Relaxed structures from a DFT study of these cases:
- the Ni-F pair (Ni on Cu's site and F on Cu's site) in Cu (Fm-3m); 108-site supercell
- Ni on Cu's site in Cu (Fm-3m); 108-site supercell
- F on Cu's site in Cu (Fm-3m); 108-site supercell

They can include metastable forms, forms that only their symmetry keeps from distorting, and reference structures, such as a clean host or a free molecule. Many lattices were held, and may come from another functional. Learned potentials proposed many of the starting structures, and made any amorphous part.

A supercell with Ni in place of Cu and F in place of Cu (106 Cu, 1 F and 1 Ni atoms), relaxed in r2SCAN:
108
Lattice="0 0 10.7158 10.7158 0 0 0 10.7158 0" pbc="T T T"
Cu 0.032 0.011 0.001
Cu 3.574 0.003 0
Cu 1.801 1.797 0
Cu 0.007 3.573 0.001
Cu 3.584 3.562 0.001
Cu 7.144 3.569 -0.001
Cu 1.795 5.349 0.003
Cu 5.348 5.345 0.001
Cu 8.935 5.362 0.002
Cu 3.571 7.139 0.002
Cu 7.132 7.105 0.002
Cu 10.713 7.145 0.002
Cu 1.779 8.926 0.002
Cu 5.353 8.931 0
Cu 1.786 0.001 1.789
Cu 8.943 0.028 1.822
Cu 0.004 1.79 1.784
Cu 3.574 1.786 1.787
Cu 7.148 1.782 1.785
Cu 1.787 3.574 1.788
Cu 5.357 3.571 1.788
Cu 8.93 3.574 1.789
Cu 0 5.361 1.785
Cu 3.569 5.357 1.788
Cu 7.141 5.356 1.791
Cu 1.781 7.144 1.785
Cu 5.354 7.143 1.784
Cu 8.932 7.126 1.803
Cu 0.011 8.928 1.795
Cu 3.569 8.931 1.789
Cu 7.12 8.922 1.83
Cu 5.366 10.714 1.783
Cu 0.004 -0.001 3.572
Cu 3.571 0.004 3.57
Cu 7.144 0.003 3.578
Cu 1.788 1.79 3.572
Cu 5.354 1.788 3.573
Cu 8.93 1.8 3.583
Cu 0.004 3.575 3.572
Cu 3.569 3.573 3.573
Cu 7.137 3.573 3.572
Cu 8.929 5.346 3.584
Cu 1.783 5.359 3.572
Cu 5.35 5.357 3.573
Cu 3.567 7.141 3.571
Cu 7.143 7.139 3.574
Cu 10.715 7.144 3.571
Cu 1.796 8.929 3.581
Cu 5.346 8.93 3.581
Cu 8.936 8.925 3.573
Cu 1.786 0.003 5.356
Cu 5.353 0.004 5.357
Cu 8.934 0.004 5.358
Cu 0.005 1.791 5.357
Cu 3.569 1.792 5.357
Cu 7.139 1.791 5.357
Cu 1.788 3.576 5.357
Cu 5.349 3.574 5.357
Cu 8.928 3.573 5.358
Cu 0.003 5.359 5.359
Cu 3.565 5.357 5.358
Cu 7.137 5.359 5.358
Cu 1.783 7.141 5.359
Cu 5.35 7.14 5.358
Cu 8.932 7.137 5.359
Cu 0.007 8.927 5.358
Cu 3.571 8.93 5.358
Cu 7.14 8.926 5.358
Cu 0.007 0 7.142
Cu 3.569 0.004 7.144
Cu 7.144 0.004 7.136
Cu 1.788 1.792 7.142
Cu 5.353 1.79 7.14
Cu 8.932 1.801 7.131
Cu 0.005 3.577 7.144
Cu 3.568 3.575 7.143
Cu 7.137 3.575 7.143
Cu 8.929 5.347 7.133
Cu 1.783 5.36 7.146
Cu 5.349 5.358 7.143
Cu 0 7.145 7.148
Cu 3.566 7.141 7.146
Cu 7.143 7.138 7.142
Cu 1.796 8.929 7.135
Cu 5.344 8.929 7.134
Cu 8.938 8.925 7.142
Cu 1.786 0.003 8.928
Cu 8.946 0.033 8.888
Cu 0.006 1.792 8.931
Cu 3.573 1.787 8.927
Cu 7.147 1.785 8.926
Cu 1.788 3.575 8.93
Cu 5.356 3.572 8.927
Cu 8.931 3.576 8.927
Cu 0.001 5.361 8.935
Cu 3.568 5.357 8.931
Cu 7.14 5.357 8.926
Cu 1.782 7.144 8.936
Cu 5.352 7.141 8.934
Cu 8.934 7.122 8.914
Cu 0.016 8.927 8.921
Cu 3.568 8.931 8.929
Cu 7.112 8.919 8.879
Cu 5.362 10.715 8.928
Ni 7.129 0.028 10.713
Cu 5.377 1.769 10.713
Cu 8.936 1.787 10.715
F 8.519 9.209 10.678

A supercell with Ni in place of Cu and F in place of Cu (106 Cu, 1 F and 1 Ni atoms), relaxed in r2SCAN:
108
Lattice="0 0 10.7158 10.7158 0 0 0 10.7158 0" pbc="T T T"
Cu 10.711 0 0
Cu 1.786 1.781 0.006
Cu 5.362 1.768 0.021
Cu 8.92 1.773 0.005
Cu 3.575 3.562 0.005
Cu 7.149 3.592 0.035
Cu 10.712 3.563 0.004
Cu 1.785 5.354 0.004
Cu 5.361 5.361 0.006
Cu 8.929 5.36 0.003
Cu 0 7.145 0.005
Cu 3.571 7.144 0.006
Cu 7.145 7.146 0.008
Cu 1.785 8.929 0.005
Cu 5.366 8.933 0.007
Cu 8.926 8.936 0.001
Cu 3.575 10.713 0.003
Ni 7.148 10.698 0.017
Cu 0.009 1.782 1.795
Cu 3.563 1.781 1.797
Cu 7.146 1.773 1.774
Cu 1.784 3.57 1.785
Cu 5.355 3.57 1.787
Cu 8.933 3.568 1.786
Cu 0.001 5.358 1.785
Cu 3.567 5.358 1.786
Cu 7.144 5.372 1.799
Cu 1.784 7.142 1.79
Cu 5.352 7.146 1.787
Cu 8.936 7.146 1.786
Cu 0.002 8.929 1.786
Cu 3.567 8.928 1.788
Cu 7.147 8.928 1.788
Cu 1.785 10.711 1.787
Cu 5.366 10.708 1.783
Cu 8.926 10.714 1.78
Cu 1.787 1.783 3.576
Cu 5.354 1.783 3.569
Cu 8.936 1.783 3.568
Cu 0.003 3.573 3.568
Cu 3.567 3.573 3.569
Cu 7.145 3.576 3.566
Cu 1.784 5.36 3.571
Cu 5.351 5.361 3.568
Cu 8.936 5.362 3.567
Cu 0.005 7.145 3.571
Cu 3.564 7.144 3.572
Cu 7.143 7.149 3.567
Cu 1.784 8.926 3.573
Cu 5.352 8.929 3.57
Cu 8.936 8.93 3.57
Cu 0 10.711 3.571
Cu 3.571 10.71 3.571
Cu 7.145 10.708 3.57
Cu 0.011 1.784 5.348
Cu 7.147 1.783 5.341
Cu 5.352 3.574 5.35
Cu 8.939 3.572 5.348
Cu 7.144 5.375 5.341
Cu 7.144 8.917 5.343
Cu 3.564 1.784 5.352
Cu 1.784 3.573 5.358
Cu 0.003 5.362 5.354
Cu 3.566 5.36 5.355
Cu 1.784 7.145 5.356
Cu 5.351 7.147 5.355
Cu 8.936 7.148 5.354
Cu 0.001 8.931 5.358
Cu 3.567 8.93 5.358
Cu 1.785 10.711 5.362
Cu 5.361 10.71 5.355
Cu 8.929 10.713 5.356
Cu 1.785 1.783 7.146
Cu 5.323 1.771 7.109
Cu 8.962 1.777 7.12
Cu 0 3.573 7.143
Cu 3.569 3.572 7.144
Cu 7.157 3.634 7.082
Cu 1.784 5.358 7.142
Cu 5.352 5.366 7.142
Cu 8.939 5.368 7.143
Cu 0.003 7.148 7.143
Cu 3.567 7.146 7.143
Cu 7.145 7.15 7.14
Cu 1.784 8.931 7.146
Cu 5.355 8.929 7.146
Cu 8.933 8.93 7.148
Cu 7.149 10.681 7.124
Cu 3.575 10.71 7.154
Cu 10.712 10.712 7.153
F 7.013 2.099 8.617
Cu 3.576 1.779 8.937
Cu 10.707 1.78 8.936
Cu 1.785 3.57 8.933
Cu 5.323 3.607 8.945
Cu 8.962 3.596 8.938
Cu 0.011 5.367 8.932
Cu 3.564 5.364 8.932
Cu 7.147 5.375 8.932
Cu 1.787 7.14 8.933
Cu 5.354 7.147 8.933
Cu 8.936 7.148 8.933
Cu 0.009 8.921 8.934
Cu 3.563 8.919 8.935
Cu 7.146 8.941 8.943
Cu 1.786 10.71 8.935
Cu 5.362 10.694 8.948
Cu 8.92 10.711 8.942

A supercell with Ni in place of Cu and F in place of Cu (106 Cu, 1 F and 1 Ni atoms), relaxed in r2SCAN:
108
Lattice="0 0 10.7158 10.7158 0 0 0 10.7158 0" pbc="T T T"
Ni 7.143 0.001 0
Cu 10.696 0.001 0.003
Cu 1.763 1.83 0.008
Cu 5.376 1.777 -0.001
Cu 8.918 1.786 0.001
Cu 3.584 3.568 0.003
Cu 7.153 3.582 0.001
Cu 10.705 3.578 0.003
Cu 1.786 5.355 0.004
Cu 5.366 5.359 0.001
Cu 8.934 5.357 0.002
Cu 3.582 7.145 0.002
Cu 7.154 7.134 0
Cu 10.705 7.135 0.002
Cu 1.755 8.883 0.007
Cu 5.382 8.936 -0.001
Cu 8.918 8.93 0
Cu 1.768 0.002 1.826
Cu 5.375 0 1.78
Cu 8.916 0 1.785
Cu 3.586 1.805 1.809
Cu 7.141 1.778 1.778
Cu 10.711 1.783 1.786
Cu 1.79 3.573 1.794
Cu 5.363 3.57 1.782
Cu 8.925 3.572 1.789
Cu 3.577 5.358 1.791
Cu 7.144 5.36 1.788
Cu 10.714 5.357 1.792
Cu 1.789 7.142 1.793
Cu 5.361 7.149 1.782
Cu 8.926 7.145 1.79
Cu 3.584 8.91 1.811
Cu 7.141 8.938 1.779
Cu 10.71 8.933 1.786
Cu 3.583 0.001 3.569
Cu 7.153 0 3.583
Cu 10.703 0 3.578
Cu 1.789 1.791 3.573
Cu 5.364 1.784 3.57
Cu 8.924 1.788 3.57
Cu 3.578 3.585 3.584
Cu 7.144 3.571 3.569
Cu 10.71 3.573 3.572
Cu 1.784 5.359 3.574
Cu 5.364 5.36 3.571
Cu 8.926 5.359 3.575
Cu 3.575 7.133 3.584
Cu 7.143 7.147 3.57
Cu 10.71 7.143 3.573
Cu 1.787 8.926 3.573
Cu 5.362 8.934 3.571
Cu 8.925 8.928 3.572
Cu 1.783 0 5.356
Cu 5.366 0.001 5.358
Cu 8.934 -0.001 5.359
Cu 3.576 1.792 5.356
Cu 7.144 1.789 5.357
Cu 10.712 1.79 5.354
Cu 1.783 3.575 5.354
Cu 5.365 3.573 5.358
Cu 8.926 3.575 5.356
Cu 3.575 5.36 5.36
Cu 7.146 5.358 5.358
Cu 10.71 5.357 5.357
Cu 1.782 7.141 5.358
Cu 5.363 7.144 5.359
Cu 8.927 7.14 5.358
Cu 3.574 8.926 5.358
Cu 7.143 8.927 5.358
Cu 10.713 8.925 5.357
Cu 3.581 0.001 7.139
Cu 7.155 -0.001 7.133
Cu 10.704 0.001 7.136
Cu 1.786 1.795 7.136
Cu 5.363 1.782 7.145
Cu 8.926 1.789 7.142
Cu 3.576 3.584 7.132
Cu 7.144 3.57 7.146
Cu 10.709 3.573 7.14
Cu 1.783 5.355 7.142
Cu 5.364 5.358 7.146
Cu 8.927 5.356 7.141
Cu 3.573 7.133 7.136
Cu 7.144 7.145 7.146
Cu 10.711 7.139 7.143
Cu 1.786 8.923 7.141
Cu 5.362 8.934 7.145
Cu 8.928 8.925 7.143
Cu 1.746 0.008 8.876
Cu 5.385 -0.001 8.928
Cu 8.921 0 8.93
Cu 3.585 1.816 8.902
Cu 7.143 1.778 8.937
Cu 10.707 1.79 8.932
Cu 1.787 3.572 8.926
Cu 5.364 3.569 8.935
Cu 8.924 3.572 8.929
Cu 3.576 5.356 8.929
Cu 7.143 5.358 8.929
Cu 10.714 5.354 8.928
Cu 1.787 7.138 8.927
Cu 5.362 7.147 8.935
Cu 8.927 7.14 8.927
Cu 3.585 8.902 8.903
Cu 7.145 8.936 8.935
Cu 10.71 8.927 8.932
F 3.159 10.68 10.588

A supercell with Ni in place of Cu and F in place of Cu (106 Cu, 1 F and 1 Ni atoms), relaxed in r2SCAN:
108
Lattice="0 0 10.7158 10.7158 0 0 0 10.7158 0" pbc="T T T"
Ni 7.147 0.003 0.003
Cu 1.794 1.786 0.009
Cu 5.353 1.78 0.012
Cu 3.57 3.574 0.002
Cu 7.146 3.576 0.002
Cu 1.784 5.359 0.001
Cu 5.354 5.359 0.002
Cu 8.932 5.369 0.01
Cu 0 7.147 0
Cu 3.572 7.146 0.004
Cu 7.14 7.143 0.002
Cu 1.786 8.928 0.001
Cu 5.362 8.936 0.004
Cu 8.92 8.926 0.012
Cu 3.569 10.712 0.002
Cu 0.006 1.785 1.783
Cu 3.576 1.785 1.787
Cu 7.144 1.779 1.778
Cu 1.786 3.575 1.784
Cu 5.359 3.574 1.785
Cu 8.934 3.575 1.783
Cu 0.004 5.358 1.784
Cu 3.572 5.362 1.786
Cu 7.142 5.359 1.785
Cu 1.789 7.144 1.784
Cu 5.356 7.145 1.786
Cu 8.93 7.145 1.787
Cu 0.003 8.929 1.783
Cu 3.573 8.927 1.786
Cu 7.14 8.936 1.779
Cu 1.786 10.712 1.784
Cu 5.363 10.712 1.781
Cu 8.926 10.711 1.775
Cu 0.003 0.002 3.568
Cu 1.799 1.786 3.558
Cu 5.35 1.786 3.561
Cu 8.937 1.786 3.567
Cu 0.003 3.569 3.571
Cu 3.571 3.576 3.569
Cu 7.148 3.575 3.566
Cu 1.786 5.36 3.568
Cu 5.356 5.36 3.57
Cu 8.932 5.366 3.562
Cu 0.004 7.143 3.57
Cu 3.572 7.144 3.568
Cu 7.142 7.146 3.569
Cu 1.787 8.926 3.568
Cu 5.357 8.928 3.569
Cu 8.931 8.921 3.561
Cu 3.573 10.711 3.567
Cu 7.146 10.711 3.57
Cu 0.025 1.786 5.346
Cu 7.103 1.791 5.307
Cu 8.943 3.596 5.338
Cu 8.945 10.689 5.331
Cu 3.569 1.786 5.352
Cu 1.787 3.574 5.356
Cu 5.353 3.576 5.359
Cu 0.004 5.359 5.359
Cu 3.57 5.361 5.355
Cu 7.147 5.356 5.356
Cu 1.786 7.144 5.355
Cu 5.357 7.144 5.355
Cu 8.932 7.144 5.355
Cu 0.004 8.927 5.359
Cu 3.571 8.926 5.354
Cu 7.146 8.929 5.356
Cu 1.789 10.712 5.355
Cu 5.352 10.713 5.359
F 8.56 1.737 7.011
Cu 1.782 1.786 7.146
Cu 5.337 1.787 7.148
Cu 0.019 3.584 7.144
Cu 3.566 3.579 7.146
Cu 1.798 5.372 7.145
Cu 5.348 5.367 7.146
Cu 8.936 5.356 7.146
Cu 0.005 7.144 7.145
Cu 3.577 7.145 7.146
Cu 7.142 7.146 7.147
Cu 1.799 8.916 7.146
Cu 5.351 8.924 7.147
Cu 8.935 8.931 7.148
Cu 0.019 10.702 7.145
Cu 3.57 10.709 7.149
Cu 7.115 10.679 7.15
Cu 7.118 3.609 7.154
Cu 1.782 0 8.932
Cu 5.363 0.004 8.94
Cu 0.002 1.783 8.929
Cu 3.568 1.785 8.939
Cu 1.782 3.57 8.932
Cu 5.354 3.569 8.934
Cu 8.938 3.588 8.947
Cu 0.001 5.358 8.929
Cu 3.569 5.359 8.935
Cu 7.146 5.359 8.936
Cu 1.785 7.145 8.934
Cu 5.357 7.145 8.936
Cu 8.93 7.147 8.936
Cu 3.573 8.931 8.936
Cu 7.144 8.937 8.943
Cu 10.714 8.932 8.929
Cu 7.124 1.784 8.976
Cu 8.929 10.693 8.964
Cu 0.003 0.002 10.714
Cu 8.929 1.778 10.711
Cu 10.715 3.565 10.712

A supercell with Ni in place of Cu and F in place of Cu (106 Cu, 1 F and 1 Ni atoms), relaxed in r2SCAN:
108
Lattice="0 0 10.7158 10.7158 0 0 0 10.7158 0" pbc="T T T"
Cu 10.708 0.002 0
F 5.528 1.278 0
Cu 1.786 1.797 0
Cu 8.923 1.794 0
Cu 3.574 3.573 0
Cu 7.149 3.596 0
Cu 10.714 3.582 0
Cu 1.778 5.368 0
Cu 5.354 5.354 0
Cu 8.939 5.374 0
Cu 3.566 7.147 0
Cu 7.147 7.147 0
Cu 10.707 7.155 0
Cu 1.77 8.922 0
Cu 5.363 8.92 0
Cu 8.913 8.945 0
Cu 3.519 10.7 0
Ni 7.173 10.704 0
Cu 1.779 0 1.792
Cu 8.926 0.001 1.788
Cu 3.548 1.794 1.809
Cu 7.175 1.796 1.819
Cu 10.715 1.79 1.788
Cu 1.788 3.575 1.783
Cu 5.358 3.581 1.791
Cu 8.932 3.578 1.783
Cu 0.001 5.359 1.787
Cu 3.573 5.354 1.784
Cu 7.144 5.358 1.786
Cu 1.785 7.14 1.787
Cu 5.358 7.143 1.79
Cu 8.93 7.144 1.788
Cu 3.569 8.927 1.783
Cu 7.144 8.932 1.786
Cu 10.713 8.927 1.789
Cu 5.354 10.684 1.844
Cu 3.566 -0.001 3.575
Cu 1.773 1.787 3.585
Cu 5.358 1.795 3.574
Cu 8.946 1.787 3.584
Cu 0.004 3.577 3.571
Cu 3.575 3.574 3.57
Cu 7.145 3.575 3.571
Cu 1.788 5.356 3.572
Cu 5.36 5.368 3.581
Cu 8.935 5.358 3.572
Cu 0.003 7.139 3.573
Cu 3.568 7.139 3.571
Cu 7.15 7.14 3.572
Cu 1.784 8.921 3.573
Cu 5.359 8.917 3.584
Cu 8.935 8.922 3.575
Cu 0 10.71 3.572
Cu 7.153 10.714 3.581
Cu 0.001 1.786 5.358
Cu 3.568 1.79 5.358
Cu 7.153 1.791 5.358
Cu 1.788 3.577 5.358
Cu 5.36 3.58 5.358
Cu 8.937 3.577 5.358
Cu 0.005 5.359 5.358
Cu 3.572 5.356 5.358
Cu 7.15 5.356 5.358
Cu 1.785 7.137 5.358
Cu 5.36 7.144 5.358
Cu 8.938 7.137 5.358
Cu 0.003 8.919 5.358
Cu 3.567 8.922 5.358
Cu 7.152 8.922 5.358
Cu 1.785 10.71 5.358
Cu 5.357 10.712 5.358
Cu 8.938 10.71 5.358
Cu 3.566 -0.001 7.141
Cu 1.773 1.787 7.131
Cu 5.358 1.795 7.142
Cu 8.946 1.787 7.132
Cu 0.004 3.577 7.145
Cu 3.575 3.574 7.146
Cu 7.145 3.575 7.145
Cu 1.788 5.356 7.144
Cu 5.36 5.368 7.135
Cu 8.935 5.358 7.144
Cu 0.003 7.139 7.143
Cu 3.568 7.139 7.144
Cu 7.15 7.14 7.144
Cu 1.784 8.921 7.143
Cu 5.359 8.917 7.132
Cu 8.935 8.922 7.141
Cu 0 10.71 7.143
Cu 7.153 10.714 7.135
Cu 1.779 0 8.924
Cu 8.926 0.001 8.928
Cu 3.548 1.794 8.907
Cu 7.175 1.796 8.897
Cu 10.715 1.79 8.928
Cu 1.788 3.575 8.932
Cu 5.358 3.581 8.925
Cu 8.932 3.578 8.933
Cu 0.001 5.359 8.929
Cu 3.573 5.354 8.932
Cu 7.144 5.358 8.929
Cu 1.785 7.14 8.929
Cu 5.358 7.143 8.925
Cu 8.93 7.144 8.927
Cu 3.569 8.927 8.933
Cu 7.144 8.932 8.93
Cu 10.713 8.927 8.927
Cu 5.354 10.684 8.872
